Compound; Symmetry; System; Method; Remark; Quadrupole coupling constant e²qQ/h of ⁷⁵As [MHz]; Spin-up minus spin-down electron count in the atom's Voronoi cell [electrons]
zinc-blende GaAs; F-43m, cubic; nearest-neighbor Si_As–Si_As pair, charge -1, spin 1/2, about C2v symmetry, nucleus: As with 4 Ga at 2.45 to 2.46 Å, 4.01 Å from the atom with the most spin, mean of 2 alike; PBEsol on HSE06 geometries; probably depends on the cell's size; -22.9; 0.013